Computed values

At the r2SCAN+rVV10 level, bis(ethylcyclopentadienyl)ruthenium adsorbed on bare Pnma-NiSi(010) (b < a, c) (lateral cell area: 1.13 nm²) (remark: not checked against measurements; crowded by its periodic images; the adsorbed molecule has a nearly broken bond; the slab has a lower form) shows a molecular ΔE_ads (negative for binding) of -2.30 eV.
At the transition-state theory on r2SCAN+rVV10 level, the reaction Ge-H* + MoOCl4 → Ge-MoOCl3* + HCl on Si0.5Ge0.5(100)-(2×1), with one H on each dimer atom (1.22 nm² cell, gas at 10 Pa) (remark: this method missed its lab check on sticking probabilities; one random arrangement of the alloy; with estimated vibrations) shows a lg(k_rev/s⁻¹), T = 250 °C of 6.1 and a log10 of the reactive uptake coefficient at 250 °C of -4.7.
At the HSE06-D3(BJ)//r2SCAN+rVV10 level, the reaction [C2H4S2]H* + Hf(NMe2)4 → [C2H4S2]Hf(NMe2)3* + HNMe2 (Hf(NMe2)4 = tetrakis(dimethylamido)hafnium) at a full inhibitor layer of 1,2-ethanedithiol (bound by ethanedithiol + NH2* → C2H5S2* + NH3; 3.4 per nm²) on amorphous Si3N4 surface with 4.3 NH2 nm⁻² and 4.3 NH nm⁻² (lateral cell area: 1.16 nm²) (remark: not checked against measurements; its edge-sharing tetrahedra may be unusually reactive; one patch of a glass that a learned potential made; the reference layer relaxed to a lower form; the slab has a lower form; the top may be a constrained point on the way into the layer) shows a transition-state level, with the zero of energy at the separated reactants of -0.64 eV and a barrier height measured from the adsorbed state of 0.20 eV.
According to r2SCAN+rVV10, MoO2Cl2 adsorbed on a full inhibitor layer of butyltrihydroxysilane (bound by Si(nBu)(OH)3 → SiC4H11O3* + ½ H2; 5.2 per nm²) on clean (110) facet of Mo (lateral cell area: 1.54 nm²) (remark: not checked against measurements; includes a rearrangement of the surface; the adsorbed precursor is ionized, so this holds only at about one per cell; the reference layer relaxed to a lower form) has a molecular ΔE_ads (negative for binding) of -0.89 eV.
According to HSE06-D3(BJ)//r2SCAN+rVV10, H2 adsorbed on amorphous WO3 with 4.1 OH per nm² (a model of tungsten's native oxide), carrying the product of O-H* + Ru(dmpd)2 → O-Ru(dmpd)* + Hdmpd (lateral cell area: 1.46 nm²) (remark: not checked against measurements; one patch of a glass that a learned potential made; the precursor's own reaction is doubtful) has a molecular ΔE_ads (negative for binding) of -0.59 eV.
At the transition-state theory on r2SCAN+rVV10 level, H2 adsorbed on hydroxylated monoclinic ZrO2(-111), with 4.5 bridging OH per nm², carrying the product of O-H* + Mo(MeCp)(CO)2(NO) → O-Mo(CO)2(NO)* + MeCpH (lateral cell area: 1.33 nm²) (remark: not checked against measurements; the reference surface relaxed to a lower form) shows a base-10 logarithm of the Arrhenius A factor for non-dissociative desorption in s⁻¹ at 250 °C of 12.0, a log10 of the rate coefficient for molecular desorption in s⁻¹ at 150 °C of 12.2, a log10 of the rate coefficient for molecular desorption in s⁻¹ at 250 °C of 12.2, a log10 of the rate coefficient for molecular desorption in s⁻¹ at 350 °C of 12.2 and a log10 of the rate coefficient for molecular desorption in s⁻¹ at 450 °C of 12.1.
At the HSE06-D3(BJ)//r2SCAN+rVV10 level, the reaction O-H* + Hf(NMe2)4 → O-Hf(NMe2)3* + HNMe2 (Hf(NMe2)4 = tetrakis(dimethylamido)hafnium) at a full inhibitor layer of HCOOH (bound by HCOOH + OH* → CHO2* + H2O; 6.7 per nm²), less one molecule per cell, on amorphous HfO2 with 6.7 OH/nm² (lateral cell area: 1.19 nm²) (remark: not checked against measurements; one patch of a glass that a learned potential made; other bonds change too; the inhibitors move aside, over an unknown barrier) shows a reaction energy to the adsorbed products, relative to the separated reactants of -1.32 eV and an overall reaction energy, separated reactants to separated products of -0.96 eV.
At the transition-state theory on rev-vdW-DF2//r2SCAN+rVV10 level, tricarbonyl(trimethylenemethane)ruthenium adsorbed on a full inhibitor layer of butylphosphonic acid (bound by BuPO3H2 + OH* → PC4H10O3* + H2O; 4.7 per nm²) on amorphous Ta2O5 with 4.7 OH/nm² (1.27 nm² supercell, gas pressure 10 Pa) (remark: not checked against measurements; one patch of a glass that a learned potential made; the slab has a lower form; with estimated vibrations) shows a log10 of the fractional coverage of physisorbed or chemisorbed intact molecules in equilibrium with the gas at 250 °C, not counting reactions of -10.2.
According to HSE06-D3(BJ)//r2SCAN+rVV10, triisobutylaluminium adsorbed on a full inhibitor layer of (dimethylamino)trimethylsilane (bound by SiMe3(NMe2) + H* → SiC3H9* + C2H7N; 2.8 per nm²) on amorphous SiO2 with 4.1 OH/nm² (lateral cell area: 1.45 nm²) (remark: not checked against measurements; one patch of a glass that a learned potential made; the slab has a lower form) has a molecular ΔE_ads (negative for binding) of -0.81 eV.
At the r2SCAN+rVV10 level, tricarbonyl(trimethylenemethane)ruthenium adsorbed on a full inhibitor layer of benzenethiol (bound by PhSH → C6H5S* + ½ H2; 1.9 per nm²), less one molecule per cell, on clean (0001) facet of Ru (lateral cell area: 1.57 nm²) (remark: not checked against measurements) shows a molecular ΔE_ads (negative for binding) of -3.71 eV.
According to transition-state theory on r2SCAN+rVV10, tricarbonyl(trimethylenemethane)ruthenium adsorbed on a full inhibitor layer of aniline (bound by aniline → C6H6N* + ½ H2; 3.0 per nm²), less one molecule per cell, on bare Rh(111) (0.99 nm² cell, gas at 10 Pa) (remark: not checked against measurements; r2SCAN+rVV10's magnetism here may be an artefact; with estimated vibrations) has a log10 of the fractional coverage of physisorbed or chemisorbed intact molecules in equilibrium with the gas at 250 °C, not counting reactions of -6.4.
According to transition-state theory on r2SCAN+rVV10, tris(methylcyclopentadienyl)yttrium adsorbed on a full inhibitor layer of (dimethylamino)trimethylsilane (bound by SiMe3(NMe2) → SiC5H14N* + ½ H2; 2.0 per nm²), less one molecule per cell, on clean (110) facet of W (lateral cell area: 1.48 nm²) (remark: not checked against measurements; with estimated vibrations) has an Arrhenius activation energy of molecular desorption at 250 °C of 2.79 eV, a base-10 logarithm of the Arrhenius A factor for non-dissociative desorption in s⁻¹ at 250 °C of 19.9, a log10 of the rate coefficient for molecular desorption in s⁻¹ at 150 °C of -13.4, a log10 of the rate coefficient for molecular desorption in s⁻¹ at 250 °C of -7.0 and a log10 of the rate coefficient for molecular desorption in s⁻¹ at 350 °C of -2.7.
According to transition-state theory on rev-vdW-DF2//r2SCAN+rVV10 (no better than guessing on published processes), the initial uptake of tetrakis(dimethylamido)hafnium with no inhibitor on bare W(110) versus GaN(0001), with OH on three in four of the top Ga atoms and H2O on the rest (precursor gas at 10 Pa) (remark: this method missed its lab check on sticking probabilities; first steps on ideal surfaces, not a film's selectivity; the slab has a lower form; this approach missed its lab check on selectivity; uptake on GaN may be too low; uptake on W(110) may be too high) has a log10 of the W(110)/GaN uptake rate ratio at 150 °C of 4.6, a log10 of the W(110)/GaN uptake rate ratio at 250 °C of 5.6 and a log10 of the W(110)/GaN uptake rate ratio at 350 °C of 6.3.
At the r2SCAN+rVV10 level, the reaction Ru(tmm)(CO)3 → Ru(tmm)(CO)2* + CO* (Ru(tmm)(CO)3 = tricarbonyl(trimethylenemethane)ruthenium) at a full inhibitor layer of (dimethylamino)dimethyl(octyl)silane (bound by SiMe2(nOct)(NMe2) → SiC12H28N* + ½ H2; 1.3 per nm²) on bare Cu(111) (1.48 nm² cell) (remark: not checked against measurements; the inhibitors move aside, over an unknown barrier) shows a reaction energy to the adsorbed products, relative to the separated reactants of -0.82 eV.
According to transition-state theory on optB88-vdW//r2SCAN+rVV10, the reaction Hf(NMe2)4 → C8H23HfN4* + H* (by C-H scission; Hf(NMe2)4 = tetrakis(dimethylamido)hafnium) at a full inhibitor layer of butanal (bound by butanal → C4H7O* + H*; 3.8 per nm²), less one molecule per cell, on bare C54-TiSi2(001) (1.57 nm² cell, gas at 10 Pa) (remark: not checked against measurements; the inhibitors move aside, over an unknown barrier; the slab has a lower form; with estimated vibrations) has an activation energy for reaction out of the adsorbed state from the Arrhenius equation at 250 °C of 1.19 eV, a log k (base 10, k in s⁻¹) for the surface reaction from the adsorbed state at 250 °C of -3.4 and a log10 of the reactive uptake coefficient at 250 °C of -10.1.
At the transition-state theory on r2SCAN+rVV10 level, the reaction O-[C5H10F3Si]* + MoO2Cl2 → O-MoOCl2(O[C5H10F3Si])* at a full inhibitor layer of (dimethylamino)dimethyl(3,3,3-trifluoropropyl)silane (bound by SiMe2(C2H4CF3)(NMe2) + H* → SiC5H10F3* + C2H7N; 1.8 per nm²) on amorphous Al2O3 with 7.2 OH/nm² (1.11 nm² supercell, gas pressure 10 Pa) (remark: not checked against measurements; one patch of a glass that a learned potential made; the slab has a lower form; with estimated vibrations) shows a log10 of the frequency factor for reaction of the adsorbed molecule in s⁻¹ at 400 °C of 10.5 and a log k (base 10, k in s⁻¹) for the surface reaction from the adsorbed state at 400 °C of 3.6.
According to rev-vdW-DF2//r2SCAN+rVV10, the reaction [C6H5N]H* + MoO2(acac)2 → [C6H5N]MoO(OH)(acac)2* (MoO2(acac)2 = bis(acetylacetonato)dioxomolybdenum) at a full inhibitor layer of aniline (bound by aniline → C6H6N* + ½ H2; 4.5 per nm²) on clean TiN(100) surface (lateral cell area: 1.78 nm²) (remark: not checked against measurements; from a constrained structure, not a true saddle; its electronic state is in doubt) has a transition-state level, with the zero of energy at the separated reactants of 4.77 eV and a barrier height measured from the adsorbed state of 5.35 eV.
At the transition-state theory on rev-vdW-DF2//r2SCAN+rVV10 level, the reaction Ru(dmbd)(CO)2* + H2 → Ru(dmbd)(CO)2(H2) (which leaves the surface) on amorphous MoO3 with 4.1 OH per nm² (a model of molybdenum's native oxide), carrying the product of Ru(dmbd)(CO)3 → Ru(dmbd)(CO)2* + CO (1.46 nm² supercell, gas pressure 10 Pa) (remark: not checked against measurements; a structure isn't fully relaxed; its electronic state is in doubt; one patch of a glass that a learned potential made; the precursor's own reaction is doubtful) shows a k_B T² d ln k_des/dT for the gaseous product at 250 °C of 0.63 eV and a log10 of the rate coefficient for desorption of the gaseous product in s⁻¹ at 250 °C of 10.4.
According to RPBE//r2SCAN+rVV10, the reaction Hf(NMe2)4 → Hf(NMe2)3* + NMe2* (Hf(NMe2)4 = tetrakis(dimethylamido)hafnium) on bare cubic TaN(100), distorted (lateral cell area: 1.54 nm²) (remark: not checked against measurements; a structure isn't fully relaxed; its electronic state is in doubt; the ideal slab's distortion is peculiar to this cell) has a reaction energy to the adsorbed products, relative to the separated reactants of -0.67 eV.
At the optB88-vdW//r2SCAN+rVV10 level, H2 adsorbed on a full inhibitor layer of butanethiol (bound by BuSH → C4H9S* + ½ H2; 5.4 per nm²) on bare Pt(111) (1.67 nm² cell) (remark: r2SCAN+rVV10 missed its lab check on layers' densities and losses; the reference surface relaxed to a lower form) shows a molecular ΔE_ads (negative for binding) of -0.05 eV.
At the rev-vdW-DF2//r2SCAN+rVV10 level, the reaction Ru(dmbd)(CO)3 → Ru(dmbd)(CO)2* + CO (Ru(dmbd)(CO)3 = tricarbonyl(2,3-dimethylbutadiene)ruthenium) on Si(100)(2×1) saturated with one OH/H pair per dimer (all OH on one side of the row) (lateral cell area: 1.18 nm²) (remark: not checked against measurements) shows a reaction energy to the adsorbed products, relative to the separated reactants of 0.88 eV, an overall reaction energy, separated reactants to separated products of 0.97 eV and a gaseous product desorption energy of 0.08 eV.
At the r2SCAN+rVV10 level, the reaction C4H9O3P* + H* → C4H10 + O3P* at a full inhibitor layer of butylphosphonic acid (bound by BuPO3H2 → PC4H10O3* + H*; 2.8 per nm²) on wz-CoO(0001) with 5.7 bridging OH nm⁻², as a model of the native oxide on cobalt (lateral cell area: 1.40 nm²) (remark: other bonds change too) shows a net Bader charge of the reacting O atom at the TS of -1.21 e, a net Bader charge of the reacting C atom at the TS of -0.35 e, a net Bader charge of the reacting P atom at the TS of 3.54 e and a net Bader charge of the reacting H atom at the TS of 0.27 e.
According to r2SCAN+rVV10, the reaction O-[C3H9Si]* + Hf(NMe2)4 → O-Hf(NMe2)3* + [C3H9Si]NMe2 (Hf(NMe2)4 = tetrakis(dimethylamido)hafnium) at a full inhibitor layer of (dimethylamino)trimethylsilane (bound by SiMe3(NMe2) + H* → SiC3H9* + C2H7N; 2.5 per nm²) on amorphous Si2N2O slab bearing NH2 (1.7 nm⁻²), OH (3.4 nm⁻²) and NH (3.4 nm⁻²) (lateral cell area: 1.18 nm²) (remark: not checked against measurements; its edge-sharing tetrahedra may be unusually reactive; one patch of a glass that a learned potential made; the slab has a lower form) has a reaction energy to the adsorbed products, relative to the separated reactants of 1.28 eV and an overall reaction energy, separated reactants to separated products of -0.29 eV.